Calculated properties

According to r²SCAN, Ni4Al7Se2 in R-3m has a ρ of 4.54 g/cm³, a formation energy with respect to competing phases of 152 meV per atom, an E_coh per atom of 4.34 eV atom⁻¹ and a DOS(EF) of 0.29 per eV per atom.